Computed values

Crystal & Space group & System & Method & Remark & Result & lab value \\
\hline
hexagonal Y-Rh compound YRh₅ & P6/mmm & - & DFT (PBEsol) & the lattice has imaginary phonons at 295 K in one or more functionals & lattice constant a 5.152 Å; lattice constant c 4.2666 Å & a = 5.141, c = 4.294 Å \\
CsCl-type RuAl Σ3 (111)[1-10] symmetric tilt boundary with P replacing Al & - & solute concentration per unit boundary area: 6.49 nm⁻² & r²SCAN + Landauer transport & this method missed its lab check on pure metals' clean boundaries; may not be converged & specific resistance added to the clean boundary's 0.2 fΩ m²; specific resistance 1.71 fΩ m²; mean electron reflection probability 70.3 %; Landauer conductance per area 0.4118 ×10¹⁵ S/m² & - \\
Si(OSiH₃)(OH)₂–OSiH₃ + H2O (aqueous Si–O cleavage assisted by H₃PO₄, SiO₂ cluster model) & - & 3 additional explicit H₂O, etchant at 1 mol L⁻¹, associative reaction path & ωB97M-V/SMD//B3LYP-D4 & this method missed its lab check & electronic energy of the reactant complex relative to the separated reactants -44.9 kJ/mol; electronic energy of the first transition state relative to the separated reactants (Si-O forms and H transfer) -3.1 kJ/mol; electronic energy of the first intermediate relative to the separated reactants (adduct) -16.5 kJ/mol; electronic energy of the second transition state relative to the separated reactants (2 H transfers) 16.5 kJ/mol; electronic energy of the second intermediate relative to the separated reactants (adduct) 6.5 kJ/mol; electronic energy of the third transition state relative to the separated reactants (Si-O breaks and H transfer) 15.0 kJ/mol & - \\
diamond-cubic germanium & - & substitutional silver dopant (Ag_Ge), N↑ − N↓ equivalent to 1 μB at q = 0 and 2 μB at q = -1 & DFT (r2SCAN) & the spin is unsure; the carrier changes its orbital on the way; depends on the cell's size; from an extrapolated curve; such barriers missed their lab check, and real ones can be far lower & classical capture barrier from the configuration-coordinate curves (hole capture at charge -1) 0.24 eV & - \\
wurtzite AlN & P63mc & Si on N's site, in its lowest form at each charge & DD-r²SCAN & not checked against measurements & lowest principal value of the elastic dipole (positive if it expands the crystal) (charge -1, Fermi level at the valence band top) 19.3 eV; middle principal value of the elastic dipole (positive if it expands the crystal) (charge -1, Fermi level at the valence band top) 31.7 eV; highest principal value of the elastic dipole (positive if it expands the crystal) (charge -1, Fermi level at the valence band top) 31.7 eV & - \\
gas-phase dissociative ionization e⁻ + nOctSH → CH3CH2CH2CH2CH2CH2CH2⁺ (rearranged) + CH2SH + 2 e⁻ & - & parent molecule: 1-octanethiol & r²SCAN-D4//ωB97X-D3(BJ) & not checked against measurements & thermochemical threshold energy at 0 K 9.98 eV & - \\
gaseous MoH(NH2)I4 & - & - & ωB97X-D3(BJ) & - & dipole moment 1.79 D & - \\
Pca2_1 Hf₀.₅Zr₀.₅O₂ (011) slab in vacuum (8 cation layers) & - & polar axis c, Hf and Zr in alternate planes, at +3% biaxial strain, with 1 × (OH⁻ added on the positive face and H⁺ added on the negative face) per 40 Å² cell & r²SCAN on r²SCAN+rVV10 geometries & not checked against measurements; rough, as the bare film leaves this phase & energy change from the bare film (per pair of charges put on the faces, taking up H2O, negative if favorable) -1.044 eV & - \\